Simulation summary

With DFT (r2SCAN), we obtain for yttrium scandium indium nitride (YSc2In2N5) (I4/mmm) a hole mass (harmonic mean over directions) of 0.368 m_e.
Calculations on ordered Sr0.5Ca0.5SnTe0.5S1.5 (Pm) with DFT (r2SCAN) yield a hole mass (harmonic mean over directions) of 0.501 m_e, a highest zone-centre vibration of the computed cell of 257.6 cm⁻¹ and an energy of mixing from SrCaSn2Te4 and SrCaSn2S4 in the P2/m structure of 23.91 meV/atom.
With DFT (PBEsol), we obtain for ordered Mg0.2Cd0.8Te0.4Se0.6 (P1) a hole mass (harmonic mean over directions) of 0.210 m_e.
Calculations on RbLiCdO2 (P3m1) with DFT (r2SCAN) yield a hole mass (harmonic mean over directions) of 1.067 m_e.
With HSE06+D3(BJ), we obtain for ordered SnS1.5Te0.25Se0.25 (P1) (remark: doubtful) a hole mass (harmonic mean over directions) of 0.690 m_e.
With DFT (r2SCAN), we obtain for Li2GeN2 (I4/mmm) a hole mass (harmonic mean over directions) of 1.117 m_e.
Calculations on magnesium aluminum bismuth oxide (Mg2AlBiO6) (R3) with DFT (PBEsol) (remark: doubtful) yield a hole mass (harmonic mean over directions) of 1.921 m_e.
With DFT (PBEsol), we obtain for Sc4S2TeSeH4 (C2/m) a hole mass (harmonic mean over directions) of 0.149 m_e, a shear modulus (Hill average) of 81.55 GPa, a Young's modulus (Hill average) of 192.4 GPa, a Poisson's ratio (Hill average) of 0.180 and a longitudinal speed of sound in a polycrystal of 6.685 km/s.
With DFT (PBEsol), we obtain for Ra4TeSeF4 (Cmmm) (remark: doubtful) a hole mass (harmonic mean over directions) of 0.684 m_e.
With PBEsol+D3, we obtain for ordered GaTe0.5Se0.5 (R3m) (remark: doubtful: the gap is so narrow that the bands may be inverted) a hole mass (harmonic mean over directions) of 0.101 m_e.
Calculations on beryllium cadmium tin arsenide (BeCdSn2As4) (I-4) with AK13 yield a hole mass (harmonic mean over directions) of 0.165 m_e.
With r2SCAN+D4, we obtain for Mg2CdZnTe4 (I-4) a hole mass (harmonic mean over directions) of 0.348 m_e.
With HISS+SOC, we obtain for Sr3As2P (P-62m) a hole mass (harmonic mean over directions) of 0.555 m_e.
Calculations on francium lead chloride (Fr2PbCl4) (I4/mmm) with rMS-RPBEl yield a hole mass (harmonic mean over directions) of 0.450 m_e.
Calculations on sodium lutetium telluride (NaLuTe2) (R-3m) with DFT (r2SCAN) yield a hole mass (harmonic mean over directions) of 0.327 m_e.
Calculations on GaAl2P2N (Imm2) with WC yield a hole mass (harmonic mean over directions) of 0.315 m_e.